DFT results

formula, symmetry, system, method, result
tetragonal Mg₅In₄Al(1 1 0) slab, "P4/mmm, #123", 8.9 Å slab, optB88-vdW, density of states N(E) averaged over approximately EF ± 0.2 eV 0.435 states/eV per atom
Rh3Sn, Pm-3m, -, r2SCAN meta-GGA, a 3.923 Å